* the reactant complex of the gas-phase protolysis InCl3 + CH3CH(CH3)OH → In(CH3CH(CH3)O)Cl2 + HCl, singlet: ωB97M-V//ωB97X-D3(BJ) (remark: not checked against measurements) ΔH(298 K) relative to separated reactants -103.7 kJ mol⁻¹
* reactant adduct in the vapor-phase protolysis step WO(OH)F₃ + H₂O → WO(OH)₂F₂ + HF, spin-zero state: ωB97M-V//ωB97X-D3(BJ) (remark: not checked against measurements) ΔH(298 K) relative to separated reactants -74.8 kJ mol⁻¹
* reactant complex of the gas-phase protolysis ScCp2Cl + N2H4 → Sc(NH2NH)Cp2 + HCl, spin-zero state: PW6B95-D3(BJ)//ωB97X-D3(BJ) (remark: not checked against measurements) ΔH(298 K) relative to separated reactants -103.8 kJ mol⁻¹
* the reactant complex of the gas-phase protolysis Al(C2H5)2(CH3O) + CH3OH → Al(C2H5)(CH3O)2 + C2H6, singlet: r²SCAN-D4//ωB97X-D3(BJ) (remark: not checked against measurements) ΔH(298 K) relative to separated reactants -84.8 kJ mol⁻¹
* an intermediate of the gas-phase ligand exchange Ta(CH3O)5 + Al(CH3)3 → Ta(CH3O)4(CH3) + Al(CH3O)(CH3)2, singlet, with both the old and the new bonds: PBE0-D3(BJ)//ωB97X-D3(BJ) (remark: not checked against measurements) ΔH(298 K) relative to separated reactants -121.2 kJ mol⁻¹
* product complex of the gas-phase oxygen transfer Rh(EtCp) + N2O → RhO(EtCp) + N2, spin multiplicity 3: r²SCAN-D4//ωB97X-D3(BJ) (remark: not checked against measurements) ΔH(298 K) relative to separated reactants -285.0 kJ mol⁻¹
* the product complex of the gas-phase protolysis Ni(acac)2 + HI → Ni(acac)I + Hacac, triplet; Hacac: acetylacetone (enol), acac: acetylacetonate: r²SCAN-D4//ωB97X-D3(BJ) (remark: not checked against measurements; a ground state's spin is unsure) ΔH(298 K) relative to separated reactants -81.5 kJ mol⁻¹
* RC of the gas-phase protolysis Ni(acac)2 + HN(CH₃)₂ -> Ni(N(CH₃)₂)(acac) + Hacac, triplet; Hacac: acetylacetone (enol), acac: acetylacetonate: PW6B95-D3(BJ)//ωB97X-D3(BJ) (ωB97X-V for some structures) (remark: not checked against measurements; a ground state's spin is unsure) ΔH(298 K) relative to separated reactants -87.4 kJ mol⁻¹
* pre-reactive complex for the oxidative addition reaction RhCl₃ + HBr → RhHBrCl₃ in the gas phase, spin-zero state: PW6B95-D3(BJ)//ωB97X-D3(BJ) (remark: not checked against measurements; a ground state's spin is unsure) ΔH(298 K) relative to separated reactants -48.1 kJ mol⁻¹
* reactant adduct in the vapor-phase protolysis step Ta(CH₃)₃Cl₂ + CH₃OH → Ta(CH₃O)(CH₃)₃Cl + HCl, spin-zero state: PW6B95-D3(BJ)//ωB97X-D3(BJ) (remark: not checked against measurements) ΔH(298 K) relative to separated reactants -29.1 kJ mol⁻¹
* TiH₂F₂···SiH₃F product complex formed by gas-phase ligand exchange between TiHF₃ and SiH₄, spin-zero state: PBE0-D3(BJ)//ωB97X-D3(BJ) (remark: not checked against measurements) ΔH(298 K) relative to separated reactants 65.5 kJ mol⁻¹
* pre-reaction complex of the gas-phase ligand exchange NbI₅ + Al(CH₃)₂Cl → NbClI₄ + Al(CH₃)₂I, spin-zero state: ωB97M-V//ωB97X-D3(BJ) (remark: not checked against measurements) ΔH(298 K) relative to separated reactants -37.7 kJ mol⁻¹
* an intermediate of the gas-phase protolysis Ti(N(CH3)2)3Cp + HI → Ti(N(CH3)2)2CpI + HN(CH3)2, singlet, whose only reacting bonds are the old Ti-N and the new H-N: PBE0-D3(BJ)//ωB97X-D3(BJ) (remark: not checked against measurements) ΔH(298 K) relative to separated reactants -116.4 kJ mol⁻¹
* reactant complex of the gas-phase ligand exchange Hf(N(CH3)2)3Cp + AlH3 → HfH(N(CH3)2)3 + AlH2Cp, spin-zero state: ωB97M-V//ωB97X-D3(BJ) (remark: not checked against measurements) ΔH(298 K) relative to separated reactants -163.5 kJ mol⁻¹
* entrance-channel complex of the protolysis InCl₃(g) + (CH₃)₃CNH₂(g) → In((CH₃)₃CNH)Cl₂(g) + HCl(g), spin-zero state: PBE0-D3(BJ)//ωB97X-D3(BJ) (remark: not checked against measurements) ΔH(298 K) relative to separated reactants -142.1 kJ mol⁻¹
* an intermediate of the gas-phase oxidative addition RuH2(PF3)3 + SiH2Cl2 → RuH3(SiHCl2)(PF3)3, singlet, with both the old and the new bonds: r²SCAN-D4//ωB97X-D3(BJ) (remark: not checked against measurements) ΔH(298 K) relative to separated reactants -135.4 kJ mol⁻¹
* reactant complex of the gas-phase addition Mo((CH3)3CN)2(N(CH3)2)2 + BH3 → MoH(BH2NC(CH3)3)((CH3)3CN)(N(CH3)2)2, spin-zero state: ωB97M-V//ωB97X-D3(BJ) (remark: not checked against measurements) ΔH(298 K) relative to separated reactants -163.8 kJ mol⁻¹
* product complex of the gas-phase protolysis Co(Me-amd)2 + HI → Co(Me-amd)I + HMe-amd, quartet; HMe-amd: N,N'-dimethylacetamidine, Me-amd: N,N'-dimethylacetamidinate: PBE0-D3(BJ)//ωB97X-D3(BJ) (remark: not checked against measurements) ΔH(298 K) relative to separated reactants -182.0 kJ mol⁻¹
* reactant complex of the gas-phase protolysis Ru(acac)2(CO)2 + CH3CH(CH3)OH → Ru(CH3CH(CH3)O)(acac)(CO)2 + Hacac, singlet; Hacac: acetylacetone (enol), acac: acetylacetonate: ωB97M-V//ωB97X-D3(BJ) (remark: not checked against measurements) ΔH(298 K) relative to separated reactants -35.0 kJ mol⁻¹
* product complex of the gas-phase protolysis Co(EtCp)2 + CH3OH → Co(CH3O)(EtCp) + EtCpH, doublet; EtCpH: 1-ethylcyclopentadiene: PW6B95-D3(BJ)//ωB97X-D3(BJ) (remark: not checked against measurements) ΔH(298 K) relative to separated reactants 59.4 kJ mol⁻¹
* product complex for the gas-phase abstraction reaction MoF₆ + GeH₃ → MoF₅ + GeH₃F, spin multiplicity 2: PW6B95-D3(BJ)//ωB97X-D3(BJ) (remark: not checked against measurements) ΔH(298 K) relative to separated reactants -243.1 kJ mol⁻¹
* reactant complex of the gas-phase ligand exchange MoHCp(CO)3 + Zn(C2H5)2 → Mo(C2H5)Cp(CO)3 + ZnH(C2H5), spin-zero state: r²SCAN-D4//ωB97X-D3(BJ) (remark: not checked against measurements) ΔH(298 K) relative to separated reactants -23.6 kJ mol⁻¹
* reactant complex for gas-phase abstraction from Ga(C₂H₅)₃ by atomic bromine to give Ga(C₂H₄)(C₂H₅)₂ and HBr, spin multiplicity 2: PBE0-D3(BJ)//ωB97X-D3(BJ) (remark: not checked against measurements) ΔH(298 K) relative to separated reactants -162.2 kJ mol⁻¹
* the product complex of the gas-phase protolysis WH3Br2 + H2 → WH4Br + HBr, doublet: r²SCAN-D4//ωB97X-D3(BJ) (remark: not checked against measurements; strong spin-orbit coupling is left out) ΔH(298 K) relative to separated reactants 114.0 kJ mol⁻¹